CaMgTa4O10 [Amm2] was studied in HSE, where its calculated smallest direct gap equals 1.542 eV. Within HSE, tetragonal Ag1 Sc1 Se2 [P42/m] is found to have a calculated smallest direct gap of 3.388 eV, a shear modulus (Hill average) of 3.34 GPa, a Young's modulus (Hill average) of 8.72 GPa, an elastic constant C11 of 12.07 GPa, an elastic constant C12 of 2.38 GPa and an elastic constant C13 of 0.58 GPa. trigonal As1 Br1 Te1 [P3m1] was studied in DD-r2SCANH, where its calculated smallest direct gap equals 1.514 eV. Within GW (G0W0@PBEsol), orthorhombic Al1 Mg2 N4 Sb1 [Pmn21] is found to have a calculated smallest direct gap of 3.221 eV.